Calculated properties

Task: estimate the HSE06 result for a Si DB (N_3 back-bonds) with added Cl, Si3N4 on polar Al0.25Ga0.75N, near-interface (5.1 Å into the amorphous Si3N4 from interface 2, the N face, (000-1), of Al0.25Ga0.75N against Si3N4) (remark: one site in one model).
Answer: net spin polarization N↑ − N↓ in charge state 0 0.00 Bohr magnetons, shortest interatomic distance from the Cl atom to a bonded neighbour, Si, charge state 0 1.990 angstrom and IAO charge of the Cl atom, charge state 0 -0.21 e

Q: What does HSE06 give for V_O near the a-La2O3/a-SiO2 interface (3.3 Å into the amorphous SiO2 from interface 1, at a site bonded to 2 Si) (remark: one site in one model)?
A: The net spin polarization N↑ − N↓ in charge state -2 is 0.00 Bohr magnetons and the shortest distance between Si atoms on opposite sides of the vacancy, charge state -2 is 2.48 angstrom.

Task: estimate the HSE06 result for Ga interstitial near the amorphous Al2O3/amorphous InGa3Zn2O8 interface (5.2 Å into the amorphous Al2O3 from interface 2, bonded to 4 O at charge +3, bonded to 1 O at charge +1) (remark: one site in one model).
Answer: net spin polarization N↑ − N↓ in charge state +2 1 Bohr magnetons, shortest interatomic distance from the Ga atom to a bonded neighbour, O, charge state +2 1.904 angstrom, IAO charge of the Ga atom, charge state +2 0.83 e and highest Hirshfeld atomic spin density, on Ga, q = +2 0.49 Bohr magnetons

Q: What does HSE06 give for P_Si at a Si dangling-bond site backed by three Si atoms near the Si(001)/HfSiO4 interface (0.6 Å into the Si from interface 2, the lower (001) face of Si against HfSiO4) (remark: one site in one model)?
A: The net spin polarization N↑ − N↓ in charge state 0 is 0.00 Bohr magnetons, the shortest interatomic distance from the P atom to a bonded neighbour, Si, charge state 0 is 2.285 angstrom and the IAO charge of the P atom, charge state 0 is -0.27 e.

Q: What does HSE06 give for H interstitial adjacent to the In-terminated InAs(001)/Al2O3 interface (1.0 Å into the InAs from interface 2, the lower cation-terminated (001) face of InAs against Al2O3, bonded to 1 O at charge +1, bonded to 1 In at charge -1) (remark: one site in one model; its depth differs with its charge)?
A: The net spin polarization N↑ − N↓ in charge state -1 is 0.00 Bohr magnetons, the shortest interatomic distance from the H atom to a bonded neighbour, In, charge state -1 is 1.787 angstrom and the IAO charge of the H atom, charge state -1 is -0.19 e.

Q: What does HSE06 give for a regular C-C bond with added H and OH near the interface of SiO2 on the polar faces of 4H-SiC (model 4) (1.1 Å into the 4H-SiC from interface 1, the Si face, (0001), of 4H-SiC against SiO2) (remark: one site in one model; the defect moves or rebonds away from this site; its depth differs with its charge)?
A: The net spin polarization N↑ − N↓ in charge state +1 is 1 Bohr magnetons and the highest Hirshfeld atomic spin density, on C, q = +1 is 0.44 Bohr magnetons.

Q: What does HSE06 give for Ga on As's site near the interface of pseudomorphic Al0.25Ga0.75As on GaAs(001) (0.9 Å into the GaAs from interface 1, at a site bonded to 4 Ga) (remark: one site in one model)?
A: The net spin polarization N↑ − N↓ in charge state -2 is 0.00 Bohr magnetons, the shortest interatomic distance from the Ga atom to a bonded neighbor, Ga, charge state -2 is 2.370 angstrom and the IAO charge of the Ga atom, charge state -2 is -0.39 e.

Q: What does HSE06 give for H interstitial near the interface of a-SiO2 and the (-201) face of β-phase Ga2O3 (5.2 Å into the β-Ga2O3 from interface 2, bonded to 1 O at charge +1, bonded to 2 Ga at charge -1) (remark: one site in one model; its depth differs with its charge)?
A: The net spin polarization N↑ − N↓ in charge state +1 is 0.00 Bohr magnetons, the shortest interatomic distance from the H atom to a bonded neighbour, O, charge state +1 is 0.967 angstrom and the IAO charge of the H atom, charge state +1 is 0.38 e.